Calculated properties

## Al₂Se₂ClBr [Pmm2], Sb at the Se position (site 1 of 2), under -1.2% of biaxial strain in the (001) plane (on the ordered crystal's own axes), 12.5% Sb
B3LYP results
remark: doubtful
net spin moment of the cell: 0.500 μB
largest spin moment on one atom: 0.126 μB

## CaPbS₂ [R3̄m], Cu at the Ca position, 1 in 7
PW91 results
remark: doubtful
net spin moment of the cell: 0.001 μB
largest spin moment on one atom: 0.001 μB